Calculated properties

* monoclinic HfO2(-111) hydroxylated to 2.3 bridged and 2.3 terminal OH groups/nm², O atom (bonded to C, and to 2 Hf of the surface) of intact adsorbed Cr(CO)6, θ = 0.76 nm⁻²: r2SCAN ΔSCF on r2SCAN+rVV10 geometries (remark: not checked against measurements; a bond of the surface opens) initial-state part of the O 1s shift (relative to O bonded to C in gaseous Cr(CO)6) -1.83 eV
* amorphous SiO2 with a surface OH concentration of 4.1 per nm², reaction O-H* + O-ZnCl* → (O)2Zn* + HCl (later ligand exchange; following O-H* + ZnCl2 → O-ZnCl* + HCl; the grafted Zn is bonded to one O and one OH of the surface), 1.45 nm² surface cell: RPBE//r2SCAN+rVV10 (remark: not checked against measurements; may be largely strain; one patch of a glass that a learned potential made) reaction energy (to the separated products) 1.75 eV, reaction energy (to the adsorbed products, before desorption) 1.58 eV, desorption energy of the gaseous product 0.18 eV
* surface step SiClN(C(CH3)(NCH(CH3)2))(CH(CH3)2)* → SiCl* + iPr-amd* on Ni/Si-terminated NiSi (010) (cell setting b < a < c), iPr-amd: N,N'-diisopropylacetamidinate: rev-vdW-DF2 (remark: the surface itself rearranges) N-Si distance in the transition state (breaking bond) 2.25 Å, magnitude of the transition state's imaginary frequency (rigid slab) 52 cm-1, net Bader charge on the adsorbate in the transition state -0.70 e, zero-point correction to the forward barrier -0.04 eV
* Si(100)-(2×1), with one NH2 and one H on each dimer, and every NH2 on the same side of the row, band of the antisymmetric C-H stretch of CH3 bonded to Si (6 modes per cell) at the reacting site after the step N-H* + SiMe3(NMe2) → N-SiMe3* + HNMe2, 1.2 nm² cell: rev-vdW-DF2 (remark: not checked against measurements; the product may have lower forms) infrared intensity (per cell, field normal to the surface) 21 km/mol
* Lu-substituted InGaZnO4 (R3m, 11.1% of the Zn sublattice, 1.4×10²¹ cm⁻³), layered Ga/Zn ordering, periodically repeated neutral impurities, r2SCAN lattice of the pure host crystal, spin-orbit coupling not included: HSE06 on r2SCAN geometries (remark: not checked against measurements) dopant scattering potential for electrons (rms matrix element times cell volume, between states 0.73 Å⁻¹ apart and 1.51 eV from the band edge) 2 eV Å³
* an intermediate of the gas-phase ligand exchange V(N(CH3)2)4 + AlH3 → VH(N(CH3)2)3 + AlH2(N(CH3)2), doublet, with both the old and the new bonds: r2SCAN-D4//ωB97X-D3(BJ) (remark: not checked against measurements) enthalpy at 298 K relative to the separated reactants -144.6 kJ/mol
* Cu adatom on monolayer WS2, biaxial tensile strain ε = 3%, single-adatom limit: GGA-PBEsol (remark: the same calculation in r2SCAN+rVV10 missed its lab check on metal adatoms) adsorption energy from the free atom (negative if bound) -1.577 eV
* O vacancy with added NH near the a-SiO2/a-InGaZnO4 interface, z = 5.6 Å into amorphous SiO2, with z = 0 at interface 1: HSE (remark: one site in one model; a lower state of another sort isn't counted; not checked against measurements) binding energy (positive if bound) relative to a free NH radical (charge +2 before and after) 1.52 eV, binding energy (positive if bound) relative to a free NH radical (Fermi level at the VBM of amorphous InGaZnO4) 1.52 eV, binding energy (positive if bound) relative to a free NH radical (Fermi level at mid-gap of amorphous InGaZnO4) 2.00 eV, binding energy (positive if bound) relative to a free NH radical (Fermi level at the CBM of amorphous InGaZnO4) 4.60 eV
* gaseous SiMe2(NC4H8), name: dimethyl(pyrrolidino)silicon: binary-encounter-Bethe (BEB) theory on G0W0 levels//ωB97X-D3(BJ) (remark: not checked against measurements) total electron-impact ionization cross section at 8 eV 0.254 Å², total electron-impact ionization cross section at 10 eV 0.786 Å², total electron-impact ionization cross section at 12 eV 1.58 Å², total electron-impact ionization cross section at 15 eV 4.07 Å², total electron-impact ionization cross section at 20 eV 9.45 Å², total electron-impact ionization cross section at 30 eV 17.1 Å²
* Mg at the Ru(0001)/O-terminated α-quartz SiO2(0001) coincidence interface, most compressed Ru site substituted (one solute per 0.82 nm²), 13:4 commensurate cells, misorientation 13.9°, SiO2 strains -0.9% and -0.9%: r²SCAN (remark: not checked against measurements; an idealized interface, with no sites tried inside the SiO2; a lower, rearranged form isn't counted; the solute relaxes over 1 Å off that site) segregation energy from a substitutional site in bulk Ru (negative if bound) -2.03 eV
* otherwise clean Si0.25Ge0.75(001)-2×1, band of the Si-H stretch of SiH bonded to two Ge and Si (one mode per cell) at the reacting site before the step Cl* + H* → HCl(g) (at neighbouring atoms of two dimers in one row (Si-Cl and Si-H)), cell area 2.5 nm²: GGA-PBEsol mean length of the stretching bonds 1.505 Å
* interstitial H near the orthorhombic HfO2(100)/amorphous SiO2 interface, distance to interface 1 = 0.7 Å, in a-SiO2, CN(O) = 1 at q = +1, CN(Si) = 1 at q = -1: HSE (remark: one site in one model; a metastable level; this method missed its lab check) vertical level above valence band of orthorhombic HfO2 (charge 0 to -1) 2.79 eV, relaxation energy after the vertical transition (charge 0 to -1) 1.84 eV, mass-weighted displacement ΔQ between the charge states (0/-1) 4.1 amu^½ Å
* Pb substituting for Au at the Σ7 (321)[-111] symmetric tilt grain boundary in fcc Au, one Pb atom per 0.32 nm² of boundary, pulled along its normal at 0 K with the lateral lattice held, 44-site bicrystal 5.1 Å across at its narrowest with boundaries 12 Å apart, strain counted from the clean bicrystal's length: r²SCAN (remark: a rearranged structure's, as its atoms slid first) distance between the Au-Au neighbours that the load stretches most (at the highest stress) 4.13 Å, radius of the largest void, to the nearest nucleus (at the highest stress) 2.3 Å, largest lateral slip between neighbouring atoms (at the highest stress) 0.7 Å
* In-Ga-Zn oxide (amorphous, 1:1:4 metal atomic ratio), Ga atom (neighbours O at 1.85, 1.87 and 1.89 Å; nearest metal Zn at 2.87 Å; 1.76 Å from the defect) with the most spin in its sphere at an O vacancy with one H 2.5 Å away (charge 0; as H on metal; the missing O was bonded to 1 In, 1 Ga and 2 Zn; the metals nearest to the vacant site are Ga at 1.8 Å, Zn at 2.1 Å, In at 2.4 Å, Zn at 2.5 Å and Ga at 3.3 Å): HSE06 on r2SCAN geometries (remark: a learned potential made the glass; this form is never the stable one in HSE06) net s spin on the atom (in its PAW sphere) 0.095 electrons, net p spin on the atom (in its PAW sphere) 0.110 electrons, net d spin on the atom (in its PAW sphere) 0.010 electrons
* first transition state in the aqueous cleavage of the Si-Ge bond of Si(OH)2-Ge on an edge of a ten-atom cage cut from silicon and capped with H, as on a (100) face, with Si elsewhere (a cluster model of SiGe) by HF, 3 further explicit waters, etchant at 1 mol/L, associative path; at this point: Si-F forms and H transfer: ωB97M-V/SMD//B3LYP-D4 Si-Ge Wiberg bond order (bond to the leaving group) 0.82, intrinsic atomic orbital charge on the central Si 1.22 e, intrinsic atomic orbital charge on the leaving Ge -0.21 e, Si-F Wiberg bond order (forming bond) 0.19
* In-Ga-Zn oxide (amorphous, 3:1:2 metal atomic ratio), Zn atom (bonded to 5 O; 3.78 Å from the defect) (the lower in coupling of 2 such) at an O vacancy with one H 2.8 Å away (charge -1; as H on metal; the missing O was bonded to 2 In, 1 Ga and 1 Zn; the metals nearest to the vacant site are In at 1.5 Å, In at 2.1 Å, Zn at 2.2 Å, Ga at 2.2 Å and Ga at 3.4 Å): LAK on r2SCAN geometries (remark: such values missed their lab check; a learned potential made the glass; metals trap two of the electrons, and in HSE06 such forms are almost never as stable as charge +1) quadrupole coupling C_Q of ⁶⁷Zn -25.3 MHz
* Zr_Rh at the Σ3 (112)[1-10] STGB in CsCl-type RhAl, solute coverage of one atom per 0.87 nm²: RPBE (remark: not checked against measurements) segregation energy from a substitutional site in bulk RhAl (negative if bound) (most stable site) -1.20 eV
* amorphous In-Ga-Zn oxide (In:Ga:Zn = 1:3:2), Ga atom (bonded to 5 O; to 6 O without the defect; 3.91 Å from the defect) at interstitial H (charge +1; as a hydroxyl; nearest metals Ga at 2.5 Å, Ga at 2.5 Å, Ga at 3.3 Å, Zn at 3.4 Å and Ga at 3.5 Å): r²SCAN (remark: not checked against measurements; a learned potential made the glass; without the cell's charged background, about 0.2 eV higher per unit of positive charge; with the core hole its sign may differ) initial-state Ga 1s binding-energy shift (relative to its element's mean in the defect-free film) 0.29 eV, initial-state Ga 1s binding-energy shift (relative to the same atom without the defect) 0.25 eV
* CuAu-type In0.5Ga0.5As, complex formed by a Be-on-Ga substitution and a Te-on-As substitution (Be_Ga–Te_As), In and Ga in alternate (001) planes (the real alloy is mostly random), charge 0, Cs symmetry, local vibrational mode: the 2nd highest of 3: HSE06 at r2SCAN's lattice harmonic wavenumber (64-site cell, one k-point) 457 cm-1
* amorphous indium gallium oxide with an atomic In:Ga ratio of 1:5, O atom (bonded to 3 Ga at 1.86 to 1.95 Å) (the higher in coupling of 2 such), defect-free, melt-quenched sample 7: HSE06 on r2SCAN geometries (remark: such values missed their lab check; a learned potential made the glass) quadrupole coupling C_Q of ¹⁷O 5.55 MHz
* gas-phase dissociative electron attachment e⁻ + Ru(CO)3(NCMe) → Ru(CO)2(NCMe)⁻ + CO, NCMe: acetonitrile: ωB97M-V//ωB97X-D3(BJ) (remark: not checked against measurements) thermochemical threshold energy at 0 K 0.08 eV
* F-43m InSb host with bismuth incorporated at 1.56% of the antimony lattice positions (2.3×10²⁰ cm⁻³), neutral dopants in a periodic supercell, lattice constants fixed at the undoped r2SCAN+rVV10 values, without SOC: TASK on r2SCAN geometries (remark: not checked against measurements) shift of the valence band edge on doping (aligned at the host's cores) 0.009 eV, spectral weight kept by the valence band edge 100 %, share of the valence band edge on Bi 1.5 %, shift of the conduction band edge on doping (aligned at the host's cores) -0.015 eV, spectral weight kept by the conduction band edge 100 %, share of the conduction band edge on Bi 0.9 %
* reaction Co(tmeda)* → Co(CH3N(CH2)CH2CH2N(CH3)CH3)* + H* on Al/Co-terminated CoAl(110) precovered with 5.5 AlCl per nm², 0.91 nm² cell, tmeda: tetramethylethylenediamine: rev-vdW-DF2 (remark: this method missed its lab check on clean surfaces' barriers; it binds differently on the clean surface) energy of the transition state less that on the clean surface, both relative to the gas 0.74 eV
* CH3OH(ads) → CH3O(ads) + H(ads) on Mo(110) at a C6H6 precoverage of 1.7 nm⁻², surface cell area 1.75 nm²: RPBE//rev-vdW-DF2 activation barrier from the adsorbed reactant 0.42 eV, reverse activation barrier from the separately adsorbed products 1.63 eV